Simulation summary

Calculations on Cd3Be2STe4 (space group Cm) with DFT-PBEsol yield an electron effective mass m* of 0.14 mₑ.